{"compound": "ordered Ba0.5Sr0.5Hf0.5Ti0.5O3", "space_group": "Pmmm", "method": "PBEsol", "B0 [GPa]": 176}
{"compound": "Mg2HgSeTe2", "space_group": "I-4m2", "system": "neutral antisite Mg on the Hg sublattice, +2.4% biaxial epitaxial strain on (001) (ordered-phase indexing), 30-atom simulation cell, elemental phases as reference", "method": "r2SCAN", "remark": "doubtful: it includes the strain energy of another functional's geometry", "defect formation enthalpy ΔHf [eV]": -1.78}